Simulation summary

Formula, Symmetry, System, Method, Shortest distance from Zn to the nearest Zn [Å], Shortest distance from Zn to the nearest W [Å], Shortest distance from W to the nearest W [Å]
W, Im-3m, "randomly placed Zn atoms on W sites, 3.0 per 100 lattice sites", PBEsol, 2.65, 2.71, 2.67